Crystal	Space group	Case	Theory	Remark	Heat of formation [eV per atom]
CuAu₂SbS₄	I-42m	-	DFT-PBEsol	-	-0.03
Pt₅V	P4/mmm	-	DFT (LDA)	doubtful: it includes the strain energy of another functional's geometry	-0.28
SnW₃V₂	Cmmm	-	DFT (r2SCAN)	-	0.22
La₂N₃	P-3m1	-	OFR2	-	-0.64
Au₂SrGeO₄	I222	-	DFT-PBEsol	-	-1.29
MgAg₂I₄	Cmmm	-	vdW-DF2	-	-1.03
Bi₄ZnMgSe₈	R3m	-	MACE-MPA-0 (machine-learned potential)	-	-0.46
MoZr₄N₃	P6₃/mmc	-	DFT-PBEsol	-	-1.36
Li₅NiTi₂	I4/mmm	-	AM05	doubtful: it includes the strain energy of another functional's geometry	0.30
Al₅FeRe₄	P4/mmm	-	hybrid DFT (HSE06)	doubtful: it includes the strain energy of another functional's geometry	0.07
SbAlPAs	R3m	-	vdW-DF-C09	-	0.12
Co3Cu2Al	C2/m	-	SOGGA11	doubtful: it includes the strain energy of another functional's geometry	0.04
Pd₂PtCa	P4/mmm	-	MS-PBEl	-	-0.43
Ta2Re2S5Te3	P3m1	-	r2SCAN+D3(BJ)	-	-0.61
PtCoMnMg	P-42m	-	MACE-MPA-0 (machine-learned potential)	-	-0.26
FeCaSrBaSe₆	P4₂/mmc	-	DFT-PBEsol	-	-1.04
CoPd₂Mn	I4/mmm	-	PET-OMat-S (machine-learned potential)	-	-0.07
ZrMgLi₂SeS₃	Pm	-	vdW-DF-cx	-	-1.61
GaTcGd₂	P6₃cm	-	PBE+U	-	-0.18
HfTi3O8	R-3m	-	DFT (r2SCAN)	-	-3.20
Sn₄Pb₄Se₂Te₃S₃	Pm	-	vdW-DF3-opt1	doubtful: it includes the strain energy of another functional's geometry	-0.44
VNi	Amm2	-	DFT (r2SCAN)	-	-0.10
Al₄CoNb₂	Cm	FM ordering	MS1	doubtful: it includes the strain energy of another functional's geometry	-0.29
PbTi₂LiO₆	C2/c	-	MACE-MPA-0 (machine-learned potential)	-	-2.52